At the PBEsol on HSE06 geometries level, a Ti-for-Ga substitution (Ti_Ga) in zinc-blende gallium(III) phosphide (space group F-43m) (charge -1, spin 1, about Td symmetry, nucleus: P with 3 Ga at 2.33 Å and 1 Ti at 2.45 Å, 2.45 Å from the atom with the most spin, mean of 4 alike) (remark: the isotropic part lacks core polarization; in a test radical the isotropic part was over 25% off the all-electron value) shows an A_iso(³¹P) of -41.3 MHz and a ³¹P dipolar HFC A_dip (A∥ = A_iso + 2A_dip) of -1.63 MHz.